DFT results

[r2SCAN meta-GGA] Fe₅O₉Ti (space group P3c1): ΔEf = -1.97 eV/atom
[Boltzmann equation in PET-OMat, on a structure that the potential relaxed and DFT didn't] CuO (space group P4/mbm), temperature: 300: directionally averaged lattice contribution to the thermal conductivity at 300 K (MLFF + BTE) = 12.70 W/m·K, maximum directional lattice thermal conductivity κ_lat at T = 300 K (BTE with MLIP force constants) = 19.86 W/m·K, LTC in the most thermally resistive direction at 300 K from the phonon Boltzmann equation with MLIP force constants = 9.11 W/m·K, max-to-min anisotropy ratio of the phonon thermal conductivity at 300 K from BTE calculations with a machine-learned force field = 2.18, direction-averaged LTC in the isotopically pure limit at 300 K (MLP-based phonon BTE) = 12.86 W/m·K, average phonon broadening relative to mode frequency at 300 K from the BTE with a machine-learning force field = 2.41 %; vs expt.: CuO (C2/c): thermal conductivity 17.7 W/(m K) (ceramic, 310.9 K)
[Boltzmann equation in PET-MAD, on a structure that the potential relaxed and DFT didn't] CdS (space group F-43m), temperature: 300, grain: 50: average lattice thermal conductivity at 300 K for a grain size of 50 nm (BTE, machine-learning potential) = 4.48 W/m·K
[TASK] B₆LiSi (space group Cmce): computed band-gap energy = 2.14 eV
[r2SCAN meta-GGA] Fe₅O₄S (space group P6₃/mmc): net magnetization = 0.00 μB per atom
[r2SCAN meta-GGA] ordered Cd₀.₅Zn₀.₅P₂(0 2 1) surface (space group Cc) (remark: may be polar): E_surf = 0.67 J m-2
[HSE06 hybrid DFT] CdF₅InOZn (space group Cmmm): computed band-gap energy = 3.20 eV
[phonons alone in r2SCAN, at 300 K] CSeTi₂ (space group P6₃/mmc), spin-orbit: if heavy: electron-phonon resistivity ρe-ph at T = 300 K = 22.07 μΩ cm, electron λ_mfp (300 K, r2SCAN, any SOC correction applied) = 14.7 nm